r²SCAN run on MgZr3Ni8 (space group R3m) finished: crystal density = 7.90 g/cm^3, energy above the lowest-energy combination of other phases = 16 meV atom⁻¹, cohesive energy = 5.05 eV/atom, density of states at the Fermi level = 0.67 per eV per atom
r²SCAN run on YS2 (yttrium disulfide) (space group C2/m) finished: crystal density = 3.69 g/cm^3, energy above the lowest-energy combination of other phases = 3 meV atom⁻¹, cohesive energy = 5.34 eV/atom; vs experiment: YS2 (phase not stated): density = 4.35 g/cm³ (x-ray)